DFT results

formula  symmetry  case  theory  result
Ta2C  P-3m1  Fe migration by the interstitial mechanism  RPBE on r²SCAN geometries  magnetic moment of Fe (in the lowest state) 1.30 μB
Ti2CN  #141  Fe in an interstitial position, atomically ordered alloy  PBEsol on r²SCAN geometries  magnetic moment of Fe 0 μB